The (110) face of NiCoGeSi [Pmc2₁] (8.4 Å film) was studied in LDA, where its near-Fermi-level density of states (DOS, window half-width ≈ 0.2 eV) equals 0.561 states/eV per atom.
Within PBE, the (110) surface of VB [Fm-3m] (10.6 Å film) is found to have a near-Fermi-level density of states (DOS, window half-width ≈ 0.2 eV) of 0.700 states/eV per atom.
A (001) film of TiRuGe (about 12 Å thick (on the ordered crystal's own axes), with Si for the outermost Ti) was studied in PBE, where its near-Fermi-level density of states (DOS, window half-width ≈ 0.2 eV) equals 0.480 states/eV per atom.
Within PBE, the (110) face of AuCoMoTi [P4mm] (4.5 Å film) is found to have a near-Fermi-level density of states (DOS, window half-width ≈ 0.2 eV) of 1.317 states/eV per atom.